First-principles data

tetragonal YC2 ((111) single crystal, in-plane transport perpendicular to [1-10], fully diffuse surface scattering (p = 0)) was studied in r2SCAN + a Boltzmann size-effect model (remark: not checked against measurements; its bulk resistivity comes from a calculation that missed its lab check), where its resistivity at 295 K for a film thickness of 5 nm equals 19.0 uOhm cm, its resistivity at 295 K for a film thickness of 10 nm equals 15.2 uOhm cm and its resistivity at 295 K for a film thickness of 20 nm equals 13.1 uOhm cm.
L10 PtZn [P4/mmm] ((111) top surface, current in that plane and perpendicular to [1-10], single crystal with fully diffuse surfaces) was studied in r2SCAN + a Boltzmann size-effect model (remark: not checked against measurements; its bulk resistivity comes from a calculation that missed its lab check), where its resistivity at 295 K for a film thickness of 5 nm equals 9.07 uOhm cm, its resistivity at 295 K for a film thickness of 10 nm equals 6.33 uOhm cm and its resistivity at 295 K for a film thickness of 20 nm equals 4.70 uOhm cm.
Within PBEsol + a Boltzmann size-effect model, CsCl-type RuGa (single-crystalline, specularity parameter p = 0, average over crystal orientations) (remark: not checked against measurements; its bulk resistivity comes from a calculation that missed its lab check) is found to have a resistivity at 295 K for a film thickness of 5 nm of 16.5 uOhm cm, a resistivity at 295 K for a film thickness of 10 nm of 13.6 uOhm cm, a resistivity at 295 K for a film thickness of 20 nm of 12.1 uOhm cm and a resistivity at 295 K for a film thickness of 50 nm of 11.3 uOhm cm.
Within r2SCAN + a Boltzmann size-effect model, Li2AgSn [F-43m, no. 216] (single-crystalline, specularity parameter p = 0, average over crystal orientations) (remark: not checked against measurements; its bulk resistivity comes from a calculation that missed its lab check) is found to have a resistivity at 295 K for a film thickness of 5 nm of 20.2 uOhm cm, a resistivity at 295 K for a film thickness of 10 nm of 14.8 uOhm cm, a resistivity at 295 K for a film thickness of 20 nm of 11.9 uOhm cm and a resistivity at 295 K for a film thickness of 50 nm of 10.1 uOhm cm.
Within r2SCAN + a Boltzmann size-effect model, Pt2CdZn [P4/mmm] ((110) top surface, current along [1-10], single crystal with fully diffuse surfaces) (remark: not checked against measurements; its bulk resistivity comes from a calculation that missed its lab check) is found to have a resistivity at 295 K for a film thickness of 5 nm of 10.9 uOhm cm, a resistivity at 295 K for a film thickness of 10 nm of 7.72 uOhm cm and a resistivity at 295 K for a film thickness of 20 nm of 5.88 uOhm cm.
Ag (single-crystalline, specularity parameter p = 0, average over crystal orientations) was studied in RPBE + a Boltzmann size-effect model, where its resistivity at 295 K for a film thickness of 5 nm equals 9.40 uOhm cm, its resistivity at 295 K for a film thickness of 10 nm equals 6.10 uOhm cm, its resistivity at 295 K for a film thickness of 20 nm equals 4.24 uOhm cm and its resistivity at 295 K for a film thickness of 50 nm equals 2.99 uOhm cm.
MoP [P-6m2, no. 187] (single-crystalline, specularity parameter p = 0, average over crystal orientations) was studied in PBEsol + a Boltzmann size-effect model (remark: not checked against measurements; its bulk resistivity comes from a calculation that missed its lab check), where its resistivity at 295 K for a film thickness of 5 nm equals 20.8 uOhm cm, its resistivity at 295 K for a film thickness of 10 nm equals 15.6 uOhm cm, its resistivity at 295 K for a film thickness of 20 nm equals 12.8 uOhm cm and its resistivity at 295 K for a film thickness of 50 nm equals 11.2 uOhm cm.
Within r2SCAN+SOC + a Boltzmann size-effect model, Ni2In3 [P-3m1, no. 164] (single-crystalline, specularity parameter p = 0, average over crystal orientations) (remark: not checked against measurements; its bulk resistivity comes from a calculation that missed its lab check) is found to have a resistivity at 295 K for a film thickness of 5 nm of 21.5 uOhm cm, a resistivity at 295 K for a film thickness of 10 nm of 15.0 uOhm cm, a resistivity at 295 K for a film thickness of 20 nm of 11.4 uOhm cm and a resistivity at 295 K for a film thickness of 50 nm of 8.99 uOhm cm.
Ru2Si [Pnma, no. 62] (single-crystalline, specularity parameter p = 0, average over crystal orientations) was studied in r2SCAN + a Boltzmann size-effect model (remark: not checked against measurements; its bulk resistivity comes from a calculation that missed its lab check), where its resistivity at 295 K for a film thickness of 5 nm equals 57.1 uOhm cm, its resistivity at 295 K for a film thickness of 10 nm equals 49.9 uOhm cm, its resistivity at 295 K for a film thickness of 20 nm equals 46.4 uOhm cm and its resistivity at 295 K for a film thickness of 50 nm equals 44.4 uOhm cm.
SrAu5 [P6/mmm, no. 191] (single-crystalline, specularity parameter p = 0, average over crystal orientations) was studied in PBEsol + a Boltzmann size-effect model (remark: not checked against measurements; its bulk resistivity comes from a calculation that missed its lab check), where its resistivity at 295 K for a film thickness of 5 nm equals 30.8 uOhm cm, its resistivity at 295 K for a film thickness of 10 nm equals 22.9 uOhm cm, its resistivity at 295 K for a film thickness of 20 nm equals 18.6 uOhm cm and its resistivity at 295 K for a film thickness of 50 nm equals 16.0 uOhm cm.
Within r2SCAN + a Boltzmann size-effect model, θ-CuGa2 [P4/mmm, no. 123] ((001)-oriented single crystal, current direction [100], completely diffuse boundary scattering at the surfaces) (remark: not checked against measurements; its bulk resistivity comes from a calculation that missed its lab check) is found to have a resistivity at 295 K for a film thickness of 5 nm of 12.1 uOhm cm, a resistivity at 295 K for a film thickness of 10 nm of 9.35 uOhm cm and a resistivity at 295 K for a film thickness of 20 nm of 7.84 uOhm cm.
Within r2SCAN + a Boltzmann size-effect model, ZrCo2Si2 [I4/mmm, no. 139] ((101)-oriented single crystal, current direction [010], completely diffuse boundary scattering at the surfaces) (remark: not checked against measurements; its bulk resistivity comes from a calculation that missed its lab check) is found to have a resistivity at 295 K for a film thickness of 5 nm of 33.7 uOhm cm, a resistivity at 295 K for a film thickness of 10 nm of 25.6 uOhm cm and a resistivity at 295 K for a film thickness of 20 nm of 21.2 uOhm cm.